LDA gives Sn$_2$NbZrTe$_2$Se$_6$ (Pm) (remark: doubtful: it includes the strain energy of another functional's geometry) an enthalpy of mixing ΔH$_{mix}$ from the Pm end members ZrNbSn$_2$Te$_8$ and ZrNbSn$_2$Se$_8$ of 4.777 meV per atom.